Computed values

Ag15Hg(AsO4)(SO4)3Te4 in R3 by r2SCAN → net magnetization 0.0 μ_B/atom
HfTi2TaNbC5 in Cm by r2SCAN → net magnetization 0.0 μ_B/atom
ScB3C3 in P-62m by r2SCAN → net magnetization 0.0 μ_B/atom
intermetallic Ta4Ir5Al in P2/m by r2SCAN → net magnetization 0.0 μ_B/atom
CuTi8N7 in P4332 by r2SCAN → net magnetization 0.0 μ_B/atom
CaTi2O4 in Cmcm by HSE06 → net magnetization 0.0 μ_B/atom
PtTe (platinum telluride) in P4/nmm by r2SCAN+rVV10 → net magnetization 0.0 μ_B/atom
BaLa4As4S in I4/mmm by r2SCAN+rVV10 → net magnetization 0.0 μ_B/atom
Rh2Te3 (rhodium telluride) in R-3c by r2SCAN → net magnetization 0.0 μ_B/atom
Pb26BeS27 (lead beryllium sulfide) in R3m by r2SCAN → net magnetization 0.0 μ_B/atom
MgZr16CdC8Te6 in P-6 by r2SCAN → net magnetization 0.0 μ_B/atom
ordered As2Se1.5S1.5 in Cm by r2SCAN+rVV10 → net magnetization 0.0 μ_B/atom
RbHfAsSe in P2_1/m by r2SCAN → net magnetization 0.0 μ_B/atom
LaLuTiO5 (lanthanum lutetium titanium oxide) in P2_1/c by HSE06 → net magnetization 0.0 μ_B/atom
Y4Ge3Si in Pmm2 by r2SCAN → net magnetization 0.0 μ_B/atom
intermetallic VRe2 in I4/mmm by r2SCAN → net magnetization 0.0 μ_B/atom